First-principles data

Within r2SCAN+D3(BJ), ordered Rb0.5K0.5PF4 [C2] is found to have an average ε∞ of 2.045 and a zero-frequency electronic refractive index (directional average) of 1.430.
Within r2SCAN, Ga3BP3As [Amm2] (remark: doubtful) is found to have an average ε∞ of 10.13 and a zero-frequency electronic refractive index (directional average) of 3.183.